DFT results

CaGdSeS (space group P4mm) | r2SCAN meta-GGA (remark: not the ground state) | elastic constant C13: 19.32 GPa | elastic constant C33: 174.2 GPa | elastic constant C44: 33.22 GPa | largest spin moment on one atom: 7.058 μB | Poisson's ratio (Hill average): 0.234 | longitudinal speed of sound in a polycrystal: 4.949 km/s
CClN (space group R3m) | DFT-LDA | elastic constant C13: 1.90 GPa | elastic constant C33: 108.5 GPa | elastic constant C44: 3.10 GPa | Poisson's ratio (Hill average): 0.297
CaYFe2O5 (space group P4/mmm) | HSE06 hybrid DFT | elastic constant C13: 71.68 GPa | elastic constant C33: 186.4 GPa | elastic constant C44: 37.44 GPa | largest spin moment on one atom: 3.924 μB | Poisson's ratio (Hill average): 0.318 | longitudinal speed of sound in a polycrystal: 6.898 km/s
HfPd2 (space group I4/mmm) | r2SCAN meta-GGA | elastic constant C13: 131.4 GPa | elastic constant C33: 259.1 GPa | elastic constant C44: 65.79 GPa | Poisson's ratio (Hill average): 0.373